Zn substituting for Ru at the Σ3 (111)[1-10] symmetric tilt grain boundary in CsCl-type RuAl, 3.24 solute atoms per nm²; DFT (r2SCAN); minimum Zn-Ru distance: 2.46 Å; minimum Zn-Al distance: 2.55 Å; Q_Bader of solute Zn: -0.49 e; GB expansion along the plane normal, referenced to the clean GB: 0.05 Å